Calculated properties

At the Stillinger-Weber (force field) level, Hg7ZnSe3Te5 (space group R3m) shows a bulk modulus K of 47 GPa.
According to PET-OMat-S (machine-learned potential), MnZn (space group Pm-3m) has a bulk modulus K of 86 GPa.